Calculated properties

Compound; Functional; Computed band gap [eV]
tetragonal antiperovskite dilithium hydroxide chloride; DFT-HSE06; 7.05